r2SCAN on HSE06 geometries gives Al on Y's site next to Ca on Y's site in cubic Y2O3 (Ia-3) (charge 0, spin 1/2, on the Y site with 6 O at a mean 2.28 Å and the Y site with 6 O at a mean 2.28 Å, about C1 symmetry, nucleus: O with 1 Al at 1.88 Å and 3 Y at 2.40 to 2.59 Å, 2.72 Å from the atom with the most spin) (remark: a lower, rearranged state exists; in a test radical the isotropic part was over 25% off the all-electron value) a ¹⁷O A_iso of -19.3 MHz and a uniaxial hyperfine constant b of the oxygen-17 nucleus (A∥ = a + 2b) of -20.6 MHz. GGA-PBEsol predicts that the band of the Al-O stretch of O bonded to two Al and Hf (one mode per cell) at the reacting site after the step O-H* + HfCl4 → O-HfCl3* + HCl on amorphous Al2O3 with 7.2 OH/nm² (cell area 1.1 nm²) (remark: not checked against measurements; one small patch, and a learned potential made the glass; other bonds also changed, which the equation doesn't show; the product may have lower forms) has an out-of-plane IR intensity per cell of 110 km/mol. HSE06 on r2SCAN geometries predicts that an In atom (neighbours O at 2.11, 2.12, 2.16, 2.19, 2.29 and 2.35 Å; nearest metal Ga at 3.05 Å; 2.94 Å from the defect) at interstitial H (charge +1; as a hydroxyl; nearest metals Ga at 2.4 Å, Ga at 2.4 Å, Ga at 2.4 Å, In at 2.8 Å and In at 2.9 Å) in amorphous oxide of In and Ga in the atomic ratio 2:1 (remark: such values missed their lab check, which had only other elements; a learned potential made the glass) has a ¹¹⁵In quadrupolar coupling constant C_Q of -144 MHz and a quadrupole asymmetry parameter η of 0.71. PBEsol on HSE06 geometries gives a defect pair of a N-for-O substitution and an Y-for-Zr substitution in ordered Hf0.5Zr0.5O2 (Pc) (polar orthorhombic phase, Hf and Zr in alternate (001) planes, charge +3, spin 1/2, on the O site with 1 Hf and 2 Zr at a mean 2.11 Å, about C1 symmetry, nucleus: Zr with 7 O at 2.07 to 2.36 Å, 3.2 Å from the atom with the most spin) a quadrupolar coupling constant of ⁹¹Zr of 33.4 MHz and an integrated spin magnetization in the atom's Voronoi volume of 0.010 electrons. r²SCAN gives diffusion of carbon atoms along the Σ9 coincidence-site-lattice symmetric tilt boundary (221)[1-10] in fcc copper (remark: this method missed its lab check) a C_i migration barrier, [1-10] direction of 0.37 eV and a C_i migration barrier, [11-4] direction of 1.19 eV. r2SCAN+rVV10//rev-vdW-DF2 gives CH3CCH2 adsorbed on Al-terminated NiAl(100) (remark: the same calculation in rev-vdW-DF2 missed its lab check) a formation energy ΔEf with respect to gaseous CH4 and H2 of 2.02 eV. ωB97X-D3(BJ) predicts that gaseous Pt(SiCl3)(acac) (acac: acetylacetonate) has a molecular dipole moment of 3.54 D. PBEsol on HSE06 geometries predicts that an O vacancy with added 2 H (charge 0; 0.3 Å into the amorphous SiO2 from the interface; nearest its centre are H at 1.4 Å, O at 1.5 Å and O at 1.8 Å) in a stack of orthorhombic Hf0.5Zr0.5O2(100) on amorphous SiO2 (remark: atoms' shifts narrowly missed their lab check; one small model of the interface; the alloy is an ordered stand-in; atoms move off their sites) has a defect-induced initial-state O 1s core-level shift for one atom 1.5 Å from the defect center of -0.23 eV, a defect-induced initial-state O 1s core-level shift for one atom 1.8 Å from the defect center of 0.04 eV, a defect-induced initial-state Si 2p core-level shift for one atom 1.8 Å from the defect center of -0.39 eV, a defect-induced initial-state Hf 4f core-level shift for one atom 2.6 Å from the defect center of -0.07 eV, a defect-induced initial-state O 1s core-level shift for one atom 2.7 Å from the defect center of -1.34 eV and a defect-induced initial-state O 1s core-level shift for one atom 2.9 Å from the defect center of -0.04 eV. PBEsol (partly with r2SCAN force constants) + T-matrix and Boltzmann transport gives a Cr-for-Al substitution in w-AlN (1 × 10^20 defects per cm^3, each with charge -1 and 4 unpaired electrons, no phonon scattering by free carriers) (remark: the same calculation in r2SCAN missed its lab check on dopants that give free carriers; the defect's scattering is probably a little low; leaves out scattering by the defect's spin or reorientation; sensitive to a small gap between the defect's levels) a κL (⊥ c, 300 K) of 114 W/mK and a lattice thermal conductivity along the c axis at 300 K of 119 W/mK. DD-r2SCAN gives C on O's site next to Si on Hf's site in monoclinic HfO2 (P21/c) (on the O site with 4 Hf neighbours at a mean 2.20 Å, net spin 0 μB at charge +2 and 1 μB at charge +1, in a metastable form at charge +2) (remark: it has rearranged away from the named sites; one charge is never the lowest (negative U); such values missed their lab check) a FWHM at 0 K of the luminescence from electron capture by a centre of charge +2 of 0.56 eV. LAK gives Nb replacing Hf in the TiN(001)/m-HfO2(010)/TiN(001) stack with 7.5 additional O per square nanometre (at interface 1, 3.0 Å from the electrode's outer plane, bonded to 7 O, 9.4×10¹³ per cm²) (remark: one site in one model) a change in the electrode's Bader electron count caused by the defect of 0.36 and a Bader partial charge of Nb of 2.88 e. HSE06 predicts that interstitial Au in wurtzite BeO (P6_3mc) (remark: a lower state may be missing; the carriers may be the host's own; a further charge may be stable; this method missed its lab check) has a lowest stable charge state of -1 e. LAK with a full core hole on r2SCAN geometries predicts that an O atom (neighbours Zn at 1.93 Å (which has 4 O), In at 2.09 Å (5 O), In at 2.09 Å (5 O), In at 2.41 Å (6 O)) in amorphous mixed oxide of indium, gallium and zinc in the atomic proportions 2:1:2 (sample 2, generated by quenching, no defect introduced, smeared by 1 eV, energy axis anchored to the peak position measured for ZnO) (remark: such values missed their lab check; a learned potential made the glass) has an oxygen K-edge XAS onset (0.25 Mb cross-section threshold) of 531.37 eV, a center of gravity of the O K-edge absorption from 528 to 548 eV of 538.59 eV, a position of the 1st of 4 absorption peaks at the O K edge of 532.4 eV, an energy of the 2nd of 4 peaks in the O K-edge XANES of 534.4 eV, an energy of the 3rd of 4 absorption maxima at the oxygen K edge of 539.2 eV and an energy of the 4th of 4 peaks in the oxygen K-edge X-ray absorption spectrum of 543.2 eV. LAK on r2SCAN geometries predicts that an O atom (neighbours Ga at 1.89 Å (which has 4 O), In at 2.08 Å (6 O), In at 2.12 Å (6 O); 3.74 Å from the defect) at interstitial H (charge -1; as H on metal; nearest metals Ga at 1.9 Å, Ga at 2.0 Å, In at 2.0 Å, Zn at 2.6 Å and In at 3.3 Å) in amorphous mixed oxide of indium, gallium and zinc in the atomic proportions 2:3:1 (remark: such values missed their lab check; a learned potential made the glass; usually not the lowest form at this charge) has a ¹⁷O QCC (C_Q) of 4.09 MHz and a quadrupole asymmetry parameter η of 0.51. optB88-vdW//rev-vdW-DF2 predicts that N2 on Ir(111) with 1.9 preadsorbed MeCp ligands per nm² (surface cell area 1.61 nm²) (remark: the same calculation in rev-vdW-DF2 missed its lab check on clean surfaces; the clean surface's cell may differ in width) has an E_ads − E_ads(clean surface), positive if weaker of 0.03 eV. B3LYP-D4/C-PCM predicts that the third intermediate in the aqueous oxidation of the Ge-Si bond of Ge(SiH3)(OH)2-SiH3 (a cluster model of SiGe) by H2O2 (6 further explicit waters, etchant at 1 mol/L, multistep oxidation; at this point: with the bond broken and nothing in its place) has an internuclear distance of the scissile Ge–Si bond to the leaving group of 4.095 Å.